Relaxed structures from a DFT study of these cases:
- an O vacancy with added 2 F near the interface of amorphous Al2O3 on monolayer MoS2
- an O vacancy near the interface of amorphous Al2O3 on monolayer MoS2

They can include metastable forms and reference structures, such as a clean host or a free molecule. Learned potentials proposed many of the starting structures, and made any amorphous part.

A periodic cell (Al60F2H8Mo16O93S32), relaxed in r2SCAN+rVV10:
211
Lattice="12.6898 0 0 0 10.9897 0 0 0 19.6064" pbc="T T T"
S 3.585 1.677 1.535
S 6.747 1.675 1.536
S 9.915 1.675 1.536
S 5.163 4.419 1.536
S 8.328 4.424 1.532
S 11.509 4.422 1.524
S 0.406 7.172 1.512
S 3.587 7.162 1.528
S 6.746 7.168 1.54
S 9.903 7.177 1.526
S 2.009 9.91 1.546
S 5.171 9.913 1.539
S 8.327 9.913 1.537
S 11.476 9.915 1.543
S 0.381 1.688 1.597
S 1.984 4.42 1.554
Mo 1.998 0.765 3.092
Mo 5.164 0.756 3.096
Mo 8.329 0.754 3.091
Mo 11.495 0.751 3.103
Mo 0.396 3.527 3.12
Mo 3.579 3.506 3.1
Mo 6.749 3.506 3.098
Mo 9.92 3.518 3.088
Mo 5.164 6.247 3.096
Mo 1.991 6.261 3.084
Mo 8.33 6.252 3.094
Mo 11.503 6.263 3.066
Mo 0.388 8.996 3.077
Mo 3.592 8.987 3.091
Mo 6.751 8.997 3.103
Mo 9.911 9 3.1
S 3.581 1.668 4.646
S 9.917 1.685 4.638
S 11.493 4.461 4.635
S 0.395 7.171 4.638
S 9.922 7.165 4.644
S 1.983 9.897 4.608
S 0.402 1.677 4.661
S 6.749 1.673 4.657
S 1.994 4.444 4.657
S 5.165 4.417 4.66
S 8.336 4.424 4.657
S 3.578 7.162 4.654
S 6.747 7.163 4.66
S 5.164 9.914 4.659
S 8.333 9.916 4.664
S 11.505 9.91 4.653
H 1.928 10.683 6.603
H 8.796 1.386 6.954
H 3.213 2.375 7.313
O 11.398 3.392 7.268
O 2.242 2.707 7.356
O 2.225 10.982 7.475
H 7.907 7.995 7.594
O 10.734 8.953 7.638
F 11.192 6.142 7.682
O 12.302 0.612 7.831
O 9.307 1.448 7.764
O 4.714 2.13 7.758
O 8.401 7.138 7.786
F 6.899 9.211 7.791
O 0.862 8.857 7.883
Al 11.046 1.895 8.002
O 6.742 4.563 8.004
O 1.038 5.421 8.042
O 3.935 4.9 8.059
Al 1.265 1.397 8.217
Al 10.118 7.491 8.239
Al 12.088 9.812 8.246
Al 12.12 4.564 8.287
Al 5.318 3.667 8.39
Al 2.315 4.181 8.38
O 2.875 7.63 8.407
Al 1.125 7.19 8.454
Al 2.652 9.49 8.509
O 4.481 9.999 8.45
Al 7.179 6.082 8.636
O 5.707 7.118 8.645
Al 5.161 0.694 8.664
Al 4.108 6.475 8.852
O 6.824 1.117 9.134
Al 5.779 8.859 9.136
O 0.473 2.898 9.178
Al 8.561 1.405 9.425
O 2.227 1.171 9.688
O 10.669 1.939 9.757
O 11.566 4.724 9.945
O 10.169 7.188 9.936
O 0.239 7.291 9.973
O 12.047 9.931 10.036
O 2.704 3.88 10.072
O 5.309 3.49 10.194
O 2.142 9.721 10.249
O 9.32 10.978 10.195
O 4.8 0.717 10.447
O 7.671 6.148 10.351
O 6.92 9.321 10.404
Al 1.692 2.579 10.605
O 3.749 6.189 10.565
O 8.015 2.563 10.674
Al 11.772 3.044 10.723
Al 11.07 0.251 10.781
Al 11.559 6.319 10.782
O 4.671 8.618 10.751
Al 3.135 0.218 10.926
Al 6.186 1.956 10.861
Al 0.591 8.848 10.924
Al 4.055 4.5 11.13
Al 8.247 10.086 11.218
O 12.468 1.24 11.353
Al 8.975 7.129 11.362
Al 3.494 7.637 11.608
Al 5.66 9.852 11.729
O 0.572 3.337 11.815
Al 6.869 5.615 11.813
O 9.233 8.808 11.908
O 7.024 0.181 12.046
O 2.567 1.705 12.093
Al 8.832 3.111 12.1
O 10.575 3.432 12.087
O 10.256 6.162 12.116
O 1.801 7.939 12.095
O 5.339 5.007 12.345
O 12.606 5.732 12.261
O 12.101 8.445 12.336
O 3.938 10.377 12.376
O 10.596 10.829 12.519
O 5.833 2.309 12.635
O 2.915 4.379 12.622
O 7.712 4.31 12.72
Al 0.708 1.628 12.847
O 7.774 6.792 12.779
Al 1.042 4.478 13.104
Al 10.957 4.889 13.109
Al 0.516 7.188 13.138
Al 10.618 9.131 13.115
O 8.786 1.793 13.236
O 6.225 8.996 13.215
O 4.036 7.17 13.3
Al 7.043 1.239 13.634
Al 3.215 2.718 13.608
O 1.378 0.057 13.661
Al 10.309 1.078 13.713
Al 6.085 3.825 13.719
Al 3.131 10.82 13.82
Al 3.449 5.614 13.994
O 12.001 1.573 14.083
O 1.484 2.878 14.126
Al 8.125 5.714 14.139
O 1.618 5.905 14.131
Al 4.928 8.396 14.199
O 12.21 4.371 14.319
O 9.65 4.776 14.336
O 4.335 3.891 14.504
O 9.476 8.63 14.523
O 3.717 1.284 14.636
O 12.149 7.168 14.666
O 6.852 2.61 14.844
O 6.565 5.253 14.84
Al 7.496 9.138 14.787
O 11.705 9.76 14.848
O 6.946 10.897 14.832
O 3.659 9.508 14.902
Al 0.259 10.972 15.024
O 9.795 0.45 15.233
Al 12.61 2.845 15.389
O 6.035 8.249 15.538
Al 0.063 5.665 15.684
O 3.692 5.909 15.798
O 8.472 6.556 15.76
Al 10.114 7.162 15.801
Al 12.565 8.392 15.975
Al 10.039 9.822 16.05
Al 9.919 4.362 16.067
O 1.167 9.644 16.101
O 0.527 1.29 16.225
O 10.823 2.836 16.253
Al 4.418 4.352 16.276
Al 4.09 1.436 16.387
O 11.017 5.702 16.407
O 0.688 4.132 16.49
Al 2.887 9.537 16.484
O 8.26 9.628 16.459
Al 7.022 2.753 16.608
Al 7.097 5.509 16.627
O 0.99 7.017 16.635
Al 7.075 0.023 16.671
Al 9.864 1.414 16.702
O 3.358 3.005 16.807
O 8.344 4.128 16.809
O 10.935 8.382 16.774
O 5.736 1.313 16.895
O 5.908 4.09 17.076
Al 2.67 6.631 17.097
O 3.021 0.2 17.19
O 8.169 1.444 17.162
Al 5.583 8.087 17.227
O 3.65 8.166 17.32
O 10.586 0.01 17.496
Al 1.988 3.822 17.618
Al 1.374 0.791 17.659
O 6.33 6.654 17.712
O 5.968 9.795 17.731
H 11.362 10.842 18.068
O 2.694 5.281 18.168
H 5.433 10.245 18.393
O 1.532 2.36 18.552
O 0.355 10.787 18.622
H 0.641 10.082 19.205
H 1.004 2.357 19.373

A periodic cell (Al60F2H8Mo16O93S32), relaxed in r2SCAN+rVV10:
211
Lattice="12.6898 0 0 0 10.9897 0 0 0 19.6064" pbc="T T T"
S 0.926 1.355 1.647
S 4.111 1.357 1.576
S 7.285 1.359 1.587
S 10.454 1.359 1.589
S 2.534 4.11 1.581
S 5.704 4.104 1.574
S 8.87 4.109 1.584
S 12.046 4.113 1.57
S 0.937 6.866 1.563
S 4.122 6.854 1.56
S 7.288 6.852 1.579
S 10.442 6.863 1.581
S 2.524 9.602 1.576
S 5.702 9.601 1.579
S 8.868 9.601 1.587
S 12.013 9.591 1.61
Mo 2.535 0.441 3.144
Mo 5.694 0.442 3.14
Mo 8.867 0.44 3.146
Mo 0.946 3.213 3.148
Mo 4.117 3.191 3.135
Mo 7.285 3.194 3.142
Mo 10.463 3.2 3.14
Mo 5.699 5.936 3.131
Mo 8.868 5.938 3.145
Mo 12.043 5.95 3.121
Mo 2.531 5.951 3.118
Mo 0.931 8.684 3.136
Mo 4.12 8.677 3.128
Mo 7.284 8.684 3.139
Mo 12.028 0.436 3.155
Mo 10.442 8.683 3.158
S 0.932 1.368 4.695
S 4.111 1.358 4.694
S 7.279 1.361 4.702
S 10.456 1.37 4.7
S 2.537 4.136 4.683
S 5.696 4.108 4.697
S 8.874 4.107 4.704
S 12.054 4.135 4.675
S 10.457 6.849 4.7
S 0.94 6.856 4.688
S 4.114 6.851 4.688
S 7.276 6.851 4.7
S 2.53 9.58 4.676
S 5.695 9.596 4.696
S 8.857 9.6 4.712
S 12.038 9.594 4.71
H 1.869 10.75 6.57
H 8.638 1.536 6.921
H 3.132 2.351 7.325
O 11.167 3.59 7.316
O 2.159 2.688 7.355
O 2.107 0.007 7.473
H 9.292 5.285 7.462
O 8.897 6.146 7.644
O 10.522 9.039 7.586
O 9.17 1.578 7.721
O 12.146 0.699 7.786
O 4.631 2.168 7.771
F 11.668 6.444 7.771
O 0.668 8.908 7.855
Al 10.914 2.024 7.972
O 6.613 4.713 8.003
O 3.873 4.916 8.008
O 1.062 5.381 8.048
Al 1.124 1.42 8.197
Al 9.729 7.668 8.238
Al 11.893 9.869 8.195
Al 2.297 4.174 8.344
Al 12.115 4.631 8.31
Al 0.81 7.176 8.343
O 2.671 7.645 8.324
F 7.949 8.085 8.324
Al 5.262 3.727 8.38
O 4.434 9.997 8.41
Al 7.207 6.261 8.508
Al 2.435 9.464 8.458
O 5.555 7.241 8.558
Al 5.066 0.719 8.669
Al 3.954 6.516 8.744
O 6.721 1.176 9.127
O 0.315 2.939 9.137
Al 5.443 8.819 9.343
Al 8.463 1.511 9.403
O 2.058 1.211 9.682
O 10.512 2.02 9.731
O 11.452 4.805 9.929
O 10.046 7.325 9.914
O 2.608 3.887 10.049
O 0.137 7.345 9.981
O 11.907 10.009 9.991
O 9.18 0.059 10.149
O 5.201 3.528 10.179
O 2.018 9.757 10.21
O 7.521 6.289 10.299
O 6.696 9.496 10.322
O 4.671 0.72 10.444
O 3.624 6.246 10.489
Al 1.535 2.638 10.579
Al 10.929 0.321 10.748
O 7.89 2.646 10.657
Al 11.615 3.128 10.703
Al 11.41 6.416 10.728
O 4.492 8.668 10.847
Al 2.969 0.276 10.908
Al 6.075 2.017 10.856
Al 0.448 8.901 10.878
Al 3.934 4.56 11.093
Al 8.068 10.181 11.15
O 12.317 1.321 11.33
Al 8.828 7.22 11.312
Al 3.307 7.629 11.607
Al 6.735 5.701 11.747
Al 5.476 10.027 11.736
O 0.427 3.42 11.779
O 9.038 8.907 11.862
O 6.883 0.298 12.013
O 2.414 1.783 12.072
Al 8.693 3.206 12.085
O 10.432 3.52 12.066
O 10.1 6.25 12.073
O 1.643 8.009 12.1
O 12.441 5.813 12.249
O 5.208 5.088 12.294
O 11.937 8.533 12.303
O 3.767 10.484 12.377
O 10.443 10.914 12.486
O 5.684 2.393 12.62
O 2.765 4.479 12.593
O 7.568 4.404 12.685
O 7.616 6.883 12.738
Al 0.557 1.71 12.826
Al 0.884 4.561 13.074
Al 10.812 4.988 13.074
Al 0.336 7.274 13.116
Al 10.437 9.212 13.056
O 8.643 1.89 13.223
O 6.061 9.115 13.18
O 3.88 7.222 13.299
Al 6.904 1.346 13.623
Al 3.062 2.805 13.577
O 1.22 0.142 13.651
Al 10.162 1.159 13.685
Al 5.939 3.928 13.68
Al 2.966 10.913 13.822
Al 3.268 5.687 14.003
O 11.851 1.655 14.061
O 1.332 2.966 14.095
Al 7.971 5.815 14.099
O 1.445 5.981 14.127
Al 4.771 8.482 14.159
O 12.052 4.45 14.293
O 9.501 4.879 14.302
O 4.184 3.985 14.474
O 9.32 8.731 14.479
O 3.558 1.381 14.626
O 11.975 7.255 14.644
O 6.795 0.006 14.803
O 6.706 2.717 14.82
O 6.413 5.351 14.81
Al 7.344 9.233 14.756
O 11.557 9.849 14.841
O 3.498 9.588 14.883
Al 0.1 0.079 15.011
O 9.644 0.535 15.206
Al 12.457 2.936 15.365
O 5.881 8.337 15.498
Al 12.608 5.75 15.652
O 8.326 6.656 15.721
O 3.515 5.972 15.81
Al 9.979 7.24 15.76
Al 9.773 4.45 16.03
Al 12.407 8.486 15.95
Al 9.888 9.906 16.017
O 1.009 9.743 16.113
O 0.379 1.385 16.206
O 10.671 2.923 16.221
Al 4.287 4.431 16.242
Al 3.934 1.533 16.378
O 10.872 5.784 16.383
O 8.106 9.721 16.428
O 0.543 4.219 16.458
Al 2.735 9.622 16.47
Al 6.924 0.12 16.64
Al 6.88 2.854 16.584
Al 6.957 5.61 16.595
O 0.832 7.116 16.605
Al 9.715 1.502 16.672
O 10.775 8.466 16.749
O 3.215 3.11 16.801
O 8.201 4.226 16.778
O 5.587 1.414 16.87
O 8.021 1.538 17.132
O 5.769 4.189 17.056
Al 2.5 6.715 17.104
O 2.871 0.289 17.174
Al 5.43 8.178 17.19
O 3.495 8.248 17.304
O 10.441 0.101 17.467
Al 1.213 0.868 17.641
Al 1.827 3.918 17.606
O 6.189 6.755 17.681
O 5.803 9.893 17.682
H 11.205 10.947 18.055
O 2.47 5.388 18.202
H 5.256 10.354 18.328
O 1.348 2.447 18.517
O 0.233 10.879 18.657
H 0.429 10.011 19.009
H 1.069 2.408 19.446

A periodic cell (Al60F2H8Mo16O93S32), relaxed in r2SCAN+rVV10:
211
Lattice="12.6898 0 0 0 10.9897 0 0 0 19.6064" pbc="T T T"
S 3.59 1.672 1.504
S 6.757 1.671 1.506
S 9.924 1.668 1.514
S 1.99 4.41 1.53
S 5.17 4.413 1.506
S 8.338 4.418 1.506
S 11.52 4.414 1.5
S 0.416 7.165 1.48
S 3.596 7.155 1.497
S 6.756 7.162 1.51
S 9.914 7.174 1.498
S 2.016 9.905 1.511
S 5.178 9.907 1.508
S 8.338 9.908 1.51
S 11.481 9.912 1.519
S 0.384 1.683 1.58
Mo 11.513 6.258 3.038
Mo 0.397 8.991 3.044
Mo 8.336 0.75 3.066
Mo 11.5 0.745 3.084
Mo 2.006 0.758 3.064
Mo 5.173 0.752 3.063
Mo 0.406 3.52 3.1
Mo 3.586 3.499 3.072
Mo 6.755 3.5 3.069
Mo 9.929 3.51 3.063
Mo 5.174 6.242 3.066
Mo 8.341 6.249 3.065
Mo 2.001 6.253 3.053
Mo 3.599 8.981 3.06
Mo 6.76 8.991 3.072
Mo 9.92 8.995 3.077
S 0.411 1.669 4.639
S 3.592 1.661 4.615
S 6.753 1.667 4.628
S 9.917 1.679 4.621
S 2.006 4.437 4.634
S 5.172 4.413 4.631
S 8.344 4.418 4.626
S 11.502 4.457 4.608
S 0.408 7.166 4.604
S 3.587 7.156 4.622
S 6.757 7.159 4.63
S 9.934 7.16 4.617
S 1.989 9.89 4.573
S 5.171 9.91 4.625
S 8.338 9.911 4.637
S 11.516 9.9 4.628
H 2.096 10.575 6.554
H 9.118 1.839 7.048
H 3.291 2.269 7.304
O 2.314 2.591 7.329
O 11.383 3.5 7.309
H 9.16 5.683 7.271
O 2.378 10.859 7.44
F 11.825 6.431 7.599
O 10.639 9.068 7.562
O 8.7 6.441 7.652
O 12.402 0.593 7.809
O 4.754 1.977 7.78
O 0.843 8.84 7.825
O 9.519 1.596 7.889
O 6.717 4.442 8.034
O 3.936 4.742 8.109
O 1.181 5.318 8.075
Al 1.393 1.262 8.168
Al 11.325 2.007 8.178
Al 12.159 4.763 8.151
Al 12.063 9.792 8.181
Al 0.972 7.123 8.327
O 2.824 7.535 8.326
Al 9.555 7.981 8.3
F 7.944 8.632 8.318
Al 5.308 3.531 8.42
Al 2.302 4.008 8.449
O 4.655 9.823 8.44
Al 2.653 9.352 8.468
Al 7.187 5.985 8.579
O 5.693 7.058 8.584
Al 5.216 0.553 8.696
Al 4.053 6.369 8.781
O 6.868 1.029 9.141
O 0.489 2.78 9.115
Al 8.575 1.383 9.406
Al 5.717 8.671 9.364
O 2.346 1.084 9.644
O 11.552 4.873 9.814
O 10.909 1.933 9.945
O 0.237 7.306 9.941
O 10.046 7.371 9.873
O 12.047 9.887 9.966
O 2.633 3.708 10.147
O 9.389 0.02 10.187
O 5.271 3.346 10.213
O 2.205 9.632 10.208
O 7.606 6.194 10.313
O 4.866 0.53 10.499
O 3.716 6.111 10.517
O 6.892 9.361 10.452
Al 1.567 2.352 10.614
O 8.036 2.553 10.65
Al 11.718 3.336 10.696
Al 11.473 6.482 10.676
Al 11.252 0.27 10.8
O 4.694 8.512 10.849
Al 3.137 0.141 10.942
Al 6.214 1.882 10.899
Al 0.608 8.844 10.872
Al 4 4.406 11.108
Al 8.268 10.15 11.196
Al 8.904 7.209 11.341
O 0.204 0.893 11.362
Al 3.46 7.531 11.611
O 0.465 3.242 11.796
Al 6.83 5.618 11.778
Al 5.641 9.913 11.756
O 9.193 8.87 11.944
O 7.055 0.234 12.049
O 10.526 3.582 12.029
O 10.227 6.259 12.036
O 2.61 1.656 12.131
Al 8.82 3.142 12.08
O 1.783 7.901 12.081
O 12.553 5.709 12.215
O 5.312 4.966 12.29
O 12.079 8.432 12.282
O 3.908 10.316 12.411
O 10.665 10.86 12.496
O 2.869 4.367 12.623
O 5.84 2.296 12.652
O 7.693 4.332 12.698
O 7.716 6.819 12.744
Al 0.766 1.528 12.899
Al 0.992 4.432 13.061
Al 10.94 5.004 13.071
Al 0.478 7.165 13.091
Al 10.624 9.149 13.1
O 8.821 1.838 13.238
O 6.202 9.04 13.237
O 4.015 7.127 13.314
Al 3.21 2.705 13.603
Al 10.319 1.071 13.708
Al 7.067 1.271 13.653
Al 6.07 3.838 13.698
O 1.417 0.03 13.789
Al 3.155 10.821 13.863
Al 3.384 5.591 14.005
O 12.004 1.559 14.063
O 1.469 2.858 14.11
Al 8.079 5.768 14.12
O 1.557 5.876 14.113
Al 4.898 8.386 14.19
O 12.17 4.361 14.281
O 9.637 4.888 14.301
O 4.32 3.896 14.488
O 9.472 8.639 14.517
O 12.108 7.158 14.625
O 3.743 1.293 14.656
O 6.864 2.644 14.841
O 6.531 5.277 14.818
Al 7.462 9.157 14.784
O 11.713 9.741 14.828
O 6.942 10.926 14.837
O 3.637 9.489 14.935
Al 0.246 10.956 15.084
O 9.786 0.429 15.213
Al 12.587 2.845 15.359
O 6.008 8.253 15.534
Al 0.052 5.654 15.635
O 8.429 6.596 15.749
O 3.637 5.886 15.808
Al 10.093 7.157 15.77
Al 9.905 4.376 16.019
Al 12.54 8.373 15.954
Al 10.012 9.807 16.044
O 0.486 1.304 16.243
O 10.789 2.838 16.193
O 1.117 9.647 16.207
Al 4.414 4.35 16.256
Al 4.079 1.446 16.411
O 11.005 5.703 16.386
O 0.67 4.128 16.454
Al 2.858 9.537 16.512
O 8.236 9.637 16.458
Al 7.021 2.775 16.605
Al 7.079 5.532 16.612
O 0.966 7.012 16.592
Al 7.059 0.038 16.676
Al 9.851 1.415 16.672
O 3.347 3.022 16.813
O 8.336 4.154 16.776
O 10.915 8.373 16.759
O 5.731 1.336 16.905
O 8.165 1.458 17.149
O 5.901 4.107 17.065
Al 2.632 6.628 17.106
O 2.996 0.212 17.197
Al 5.553 8.093 17.224
O 3.619 8.158 17.336
O 10.582 0.017 17.472
Al 1.956 3.831 17.604
Al 1.343 0.795 17.67
O 6.302 6.661 17.707
O 5.937 9.805 17.719
H 11.345 10.879 18.067
O 2.613 5.297 18.195
H 5.431 10.241 18.414
O 1.501 2.372 18.541
O 0.338 10.846 18.708
H 0.513 9.941 18.965
H 1 2.373 19.38

A periodic cell (Al60F2H8Mo16O93S32), relaxed in r2SCAN+rVV10:
211
Lattice="12.6898 0 0 0 10.9897 0 0 0 19.6064" pbc="T T T"
S 4.3 0.886 1.533
S 7.474 0.885 1.546
S 5.891 3.64 1.519
S 9.057 3.64 1.541
S 2.731 3.667 1.525
S 12.219 3.654 1.537
S 1.114 6.413 1.538
S 4.299 6.401 1.516
S 7.47 6.386 1.527
S 10.63 6.4 1.546
S 2.702 9.145 1.544
S 5.879 9.134 1.537
S 1.135 0.894 1.587
S 10.628 0.889 1.557
S 9.047 9.138 1.566
S 12.211 9.134 1.568
Mo 4.307 2.731 3.079
Mo 7.466 2.725 3.091
Mo 10.643 2.726 3.103
Mo 1.142 2.754 3.083
Mo 2.716 5.495 3.077
Mo 5.88 5.472 3.079
Mo 9.049 5.473 3.1
Mo 12.225 5.488 3.095
Mo 1.119 8.23 3.109
Mo 4.295 8.22 3.091
Mo 7.45 8.206 3.098
Mo 10.631 8.214 3.122
Mo 2.723 10.971 3.11
Mo 5.883 10.966 3.101
Mo 9.045 10.972 3.126
Mo 12.213 10.972 3.115
S 1.118 0.925 4.634
S 5.879 3.646 4.645
S 2.733 3.672 4.621
S 12.251 3.651 4.633
S 4.3 6.39 4.646
S 4.303 0.907 4.657
S 7.453 0.907 4.667
S 10.636 0.906 4.676
S 9.05 3.639 4.658
S 1.128 6.396 4.656
S 7.449 6.373 4.652
S 10.632 6.377 4.665
S 2.715 9.134 4.663
S 5.868 9.13 4.657
S 9.021 9.111 4.672
S 12.22 9.139 4.671
H 1.726 10.855 6.58
H 8.87 2.39 7.1
H 3.083 2.542 7.337
O 11.2 3.782 7.321
F 7.49 10.036 7.346
O 2.103 0.126 7.429
O 2.098 2.849 7.375
Al 8.788 8.967 7.369
O 10.354 9.579 7.465
F 11.707 6.755 7.637
O 12.182 0.876 7.82
O 9.275 1.923 7.84
O 4.56 2.308 7.777
O 8.247 7.401 7.787
O 0.586 9.099 7.85
O 6.528 4.851 8.018
O 3.741 5.031 8.108
O 0.989 5.563 8.105
Al 1.162 1.535 8.209
Al 11.083 2.277 8.16
Al 11.952 5.056 8.162
Al 11.822 10.077 8.19
Al 0.747 7.377 8.345
O 2.595 7.812 8.329
Al 5.159 3.869 8.404
O 4.351 10.147 8.44
Al 2.128 4.278 8.467
Al 7.016 6.418 8.543
Al 2.397 9.629 8.467
O 5.44 7.4 8.587
Al 4.995 0.863 8.681
Al 3.836 6.654 8.785
H 9.63 7.292 9.037
O 6.642 1.353 9.139
O 0.281 3.014 9.185
Al 8.369 1.651 9.38
Al 5.379 8.989 9.354
O 2.159 1.334 9.654
O 11.393 5.105 9.84
O 10.677 2.17 9.926
O 9.931 7.494 9.938
O 0.084 7.539 9.99
O 11.818 10.117 9.97
O 9.175 0.255 10.118
O 5.108 3.655 10.201
O 2.462 3.965 10.16
O 1.983 9.889 10.225
O 7.417 6.447 10.32
O 6.709 9.603 10.285
O 4.673 0.8 10.495
O 3.519 6.386 10.53
Al 1.406 2.613 10.635
O 7.854 2.805 10.643
Al 11.565 3.535 10.674
Al 11.027 0.511 10.785
Al 11.366 6.67 10.762
Al 2.95 0.388 10.947
Al 6.026 2.168 10.859
O 4.474 8.803 10.878
Al 0.4 9.094 10.89
Al 3.816 4.676 11.119
Al 8.066 10.355 11.114
O 12.655 1.138 11.366
Al 8.713 7.392 11.355
Al 3.25 7.792 11.636
O 0.288 3.476 11.82
Al 6.635 5.841 11.768
Al 5.458 10.175 11.752
O 8.984 9.077 11.876
O 6.881 0.42 12.018
O 10.355 3.807 12.017
O 2.41 1.898 12.134
Al 8.645 3.377 12.073
O 10.059 6.504 12.112
O 1.586 8.175 12.13
O 12.387 5.943 12.239
O 5.117 5.206 12.312
O 11.87 8.652 12.29
O 3.731 10.586 12.422
O 10.433 0.086 12.474
O 5.671 2.519 12.627
O 2.676 4.608 12.639
O 7.5 4.555 12.689
O 7.525 7.03 12.755
Al 0.552 1.766 12.895
Al 0.805 4.664 13.086
Al 10.744 5.203 13.097
Al 0.288 7.408 13.126
Al 10.389 9.361 13.062
O 8.627 2.063 13.216
O 6.015 9.254 13.203
O 3.815 7.363 13.327
Al 6.885 1.487 13.627
Al 3.001 2.934 13.616
Al 10.116 1.286 13.697
Al 5.879 4.053 13.697
O 1.212 0.26 13.769
Al 2.95 0.061 13.87
Al 3.192 5.822 14.023
O 11.797 1.783 14.063
O 1.268 3.085 14.127
Al 7.888 5.965 14.118
O 1.365 6.111 14.139
Al 4.712 8.628 14.178
O 11.978 4.585 14.296
O 9.431 5.054 14.31
O 4.126 4.107 14.499
O 9.254 8.868 14.483
O 11.905 7.381 14.646
O 3.523 1.522 14.671
O 6.737 0.152 14.809
O 6.67 2.853 14.832
O 6.339 5.484 14.824
Al 7.276 9.373 14.759
O 11.492 9.974 14.845
O 3.463 9.731 14.941
Al 0.052 0.174 15.073
O 9.562 0.656 15.197
Al 12.382 3.056 15.37
O 5.82 8.467 15.515
Al 12.538 5.873 15.658
O 8.243 6.801 15.739
O 3.428 6.086 15.834
Al 9.901 7.368 15.765
Al 9.7 4.583 16.034
Al 12.333 8.596 15.974
Al 9.808 10.031 16.024
O 0.939 9.839 16.137
O 0.283 1.506 16.245
O 10.589 3.049 16.21
Al 4.208 4.55 16.267
Al 3.858 1.654 16.424
O 10.8 5.913 16.392
O 8.028 9.853 16.436
O 0.462 4.339 16.471
Al 2.66 9.749 16.51
Al 6.851 0.253 16.649
Al 6.814 2.988 16.597
Al 6.882 5.746 16.611
O 0.752 7.224 16.624
Al 9.636 1.625 16.664
O 3.135 3.23 16.845
O 8.13 4.366 16.79
O 10.697 8.59 16.756
O 5.517 1.547 16.893
O 7.949 1.671 17.14
O 5.697 4.319 17.069
Al 2.421 6.836 17.129
O 2.771 0.423 17.224
Al 5.358 8.31 17.205
O 3.421 8.366 17.33
O 10.341 0.221 17.464
Al 1.743 4.041 17.623
Al 1.109 1 17.694
O 6.112 6.885 17.702
O 5.724 10.028 17.696
H 11.134 0.069 18.021
O 2.386 5.506 18.227
H 5.184 10.492 18.345
O 1.237 2.586 18.57
O 0.045 10.965 18.57
H 0.218 10.285 19.222
H 0.646 2.696 19.331
